Calculated properties

When CdGaSbSe in Pca2₁ is calculated with r²SCAN+rVV10, the shear modulus is 23 GPa and the Young's modulus is 60 GPa.

When PuSi2 in P6/mmm is calculated with r2SCAN, the shear modulus is 66 GPa and the Young's modulus is 163 GPa.

We ran r2SCAN on FeIn8V7O32 in Fmm2 and found that its shear modulus is 44 GPa and its Young's modulus is 112 GPa.

We ran r2SCAN on YSc₄Zr in Amm2 and found that its shear modulus is 33 GPa and its Young's modulus is 83 GPa.

We ran r2SCAN on Ge₂Sb₂S₅ in P3̄m1 and found that its shear modulus is 12 GPa and its Young's modulus is 31 GPa.

When Zr₁₆CoSi₇ in I422 is calculated with r2SCAN, the shear modulus is 80 GPa and the Young's modulus is 198 GPa.

We ran r2SCAN on Ca₂Zn₁₅Al₂ in R3̄m and found that its shear modulus is 56 GPa and its Young's modulus is 137 GPa.

We ran r2SCAN on ScNiIn in P6̄2m and found that its shear modulus is 40 GPa and its Young's modulus is 107 GPa.

When TaMoC in C2/m is calculated with LDA, the shear modulus is 157 GPa and the Young's modulus is 398 GPa.

When HfNi₂ in I4/mmm is calculated with r2SCAN, the shear modulus is 32 GPa and the Young's modulus is 92 GPa.

We ran r2SCAN on MgFeGaO₄ in Imma and found that its shear modulus is 77 GPa and its Young's modulus is 202 GPa.

When Y₄As₃ in R3̄m is calculated with r²SCAN+D4, the shear modulus is 36 GPa and the Young's modulus is 91 GPa.

When Cu₄TiTe₄ in I4̄2m is calculated with r2SCAN, the shear modulus is 28 GPa and the Young's modulus is 73 GPa.

We ran r²SCAN+rVV10 on NbSe₄ in P4/mcc and found that its shear modulus is 42 GPa and its Young's modulus is 101 GPa.

We ran r2SCAN on MgAl2Se2S2 in R-3m and found that its shear modulus is 19 GPa and its Young's modulus is 47 GPa.

When Zr₂Se₃S₃ in Pm is calculated with r²SCAN+D4, the shear modulus is 20 GPa and the Young's modulus is 49 GPa.